Simulation summary

monoclinic MnMgSi<sub>2</sub>O<sub>6</sub> in C2/c by r²SCAN+U -> volume 11 Å³/atom
tetragonal RuSrGe(0 0 1) surface in P4/nmm by the study of adsorption in the RPA (on RPBE's orbitals and structures) -> energy of CO on one atom less that at its best other site, in the RPA 0.11 eV
Mg2GeO4 in Pnma by r²SCAN+U, scaled to measurement -> energy of Mn²⁺'s emission from r2SCAN+U 1.89 eV
rhombohedral Cu<sub>3</sub>RhMg<sub>2</sub>(20-25) surface in R-3m by r²SCAN -> surface energy 1.5 J/m2
monoclinic Nb<sub>2</sub>Te<sub>2</sub>S in P2<sub>1</sub>/m by r²SCAN -> bulk modulus 27 GPa
triclinic Ag<sub>4</sub>ScIr<sub>3</sub>S<sub>8</sub>O<sub>32</sub> in P-1, no spin by r²SCANh -> computed band gap 3.2 eV
tetragonal MgP<sub>2</sub>N<sub>4</sub> in I-4 by r²SCAN+rVV10 -> volume 11 Å³/atom
trigonal GaGeSb in P-3m1 by r²SCAN+rVV10 -> bulk modulus 58 GPa